Calculated properties

We ran DFT-r2SCAN on Zn3MgSc (Cmcm) and found that its reflectance at 450 nm is 60 %, its reflectance at 550 nm is 56 %, its reflectance at 633 nm is 65 % and its reflectance at 650 nm is 66 %.
We ran DFT-r2SCAN on Pt2Rh3B2 (C2/m) and found that its worst-axis ρ0λ is 15.7 ×10⁻¹⁶ Ω m² and its charge-current spin polarization Pj is 9 %.